Calculated properties

ωB97X-D3(BJ) predicts that the gas-phase reaction MoOF4 + Si(NH2)4 → Mo(NHSi(NH2)3)(OH)F4 (second reactant: a molecular model of an amino group; surface modeled: silicon nitride) has a Hirshfeld charge on the Mo in the first reactant of 1.13 e, a H-N distance (reacting bond in the second reactant) of 1.01 Å and a H-N Mayer bond order (reacting bond in the second reactant) of 0.95.

ωB97X-D3(BJ) predicts that the gas-phase oxidative addition MoCp2 + Si2H6 → Mo(SiH3)2Cp2 has a Hirshfeld charge on the Mo in the first reactant of 0.36 e, a Si-Si distance (reacting bond in the second reactant) of 2.33 Å, a Si-Si Mayer bond order (reacting bond in the second reactant) of 0.95 and a Hirshfeld charge on the Si at the reaction site in the second reactant of 0.2 e.

ωB97X-D3(BJ) predicts that the gas-phase addition pathway from MoO2Cl2 + BH3 to MoH(O)(BH2O)Cl2 has a Hirshfeld charge on the Mo in the first reactant of 0.89 e, a B-H distance (reacting bond in the second reactant) of 1.20 Å, a B-H Mayer bond order (reacting bond in the second reactant) of 0.98 and a Hirshfeld charge on the B in the second reactant of 0.18 e.

ωB97X-D3(BJ) predicts that the gas-phase addition MoO2F2 + SiH4 → MoH(O)(SiH3O)F2 has a Hirshfeld charge on the Mo in the first reactant of 1.10 e, a Si-H distance (reacting bond in the second reactant) of 1.48 Å, a Si-H Mayer bond order (reacting bond in the second reactant) of 0.96 and a Hirshfeld charge on the Si in the second reactant of 0.29 e.

ωB97X-D3(BJ) predicts that the gas-phase addition pathway from MoOCl4 + H2O to Mo(OH)2Cl4 has a Hirshfeld charge on the Mo in the first reactant of 0.82 e, a H-O distance (reacting bond in the second reactant) of 0.96 Å and a H-O Mayer bond order (reacting bond in the second reactant) of 1.00.

ωB97X-D3(BJ) gives the gas-phase addition MoO2Cl2 + SiH4 → Mo(SiH3O)(OH)Cl2 a Hirshfeld charge on the Mo in the first reactant of 0.89 e, a H-Si distance (reacting bond in the second reactant) of 1.48 Å and a H-Si Mayer bond order (reacting bond in the second reactant) of 0.96.

ωB97X-D3(BJ) predicts that the gas-phase addition pathway from MoOCl3 + H2O to Mo(OH)2Cl3 has a Hirshfeld charge on the Mo in the first reactant of 0.76 e, a H-O distance (reacting bond in the second reactant) of 0.96 Å and a H-O Mayer bond order (reacting bond in the second reactant) of 1.00.

ωB97X-D3(BJ) predicts that the gas-phase addition pathway from MoO2Cl2 + HI to MoO(OH)Cl2I has a Hirshfeld charge on the Mo in the first reactant of 0.89 e, a H-I distance (reacting bond in the second reactant) of 1.61 Å and a H-I Mayer bond order (reacting bond in the second reactant) of 0.99.